First-principles data

According to DFT-HSE06, a (100) slab of Fe7Co intermetallic (I4/mmm, tetragonal) (7.9 Å slab) has a theoretical band gap of 0.0 eV. At the DFT-HSE06 level, the (110) surface of Ga3As2Sb (Cmc21) (8.1 Å film) shows a theoretical band gap of 1.8 eV. According to HISS, C14 Ir2Mg has a theoretical band gap of 0.0 eV. According to DFT-HSE06, the (10-11) surface of W7Co6 (R-3m) (4.1 Å film) has a theoretical band gap of 0.0 eV.